Computed values

At the hybrid DFT (HSE06) level, CsNaBa2I4 (No. 14) shows a calculated bandgap of 0.80 eV.